{"formula": "ordered Ta0.5Nb0.5Mo4", "sg": "Cmmm, #65", "xc": "r²SCAN", "average distance from Nb to its 8 nearest neighbors [angstrom]": 2.787}
{"formula": "Mo2W8NbTa", "sg": "Cm, #8", "xc": "r²SCAN", "average distance from Nb to its 8 nearest neighbors [angstrom]": 2.771, "average distance from Ta to its 8 nearest neighbors [angstrom]": 2.772}
{"formula": "NbV2Mn3Al6", "sg": "Imm2", "xc": "HSE06", "average distance from Nb to its 8 nearest neighbors [angstrom]": 2.627}
{"formula": "MoNbW2", "sg": "P-1, #2", "xc": "r²SCAN", "average distance from Nb to its 8 nearest neighbors [angstrom]": 2.771}
{"formula": "Ta3Nb3Cd3Ag", "sg": "Amm2", "xc": "r²SCAN", "average distance from Nb to its 8 nearest neighbors [angstrom]": 2.889}
{"formula": "Hf6Nb2CrIn3", "sg": "Cmmm", "xc": "r²SCAN", "average distance from Nb to its 8 nearest neighbors [angstrom]": 2.903}
{"formula": "Zn3Rh6Nb2Hf", "sg": "Immm, #71", "xc": "PBEsol", "average distance from Nb to its 8 nearest neighbors [angstrom]": 2.649}
{"formula": "Ga3Co6Nb2Ti", "sg": "Immm, #71", "xc": "r²SCAN", "average distance from Nb to its 8 nearest neighbors [angstrom]": 2.552}
{"formula": "ordered Ta1.5Nb0.5Ru3", "sg": "Amm2, #38", "xc": "r²SCAN", "average distance from Nb to its 8 nearest neighbors [angstrom]": 2.684}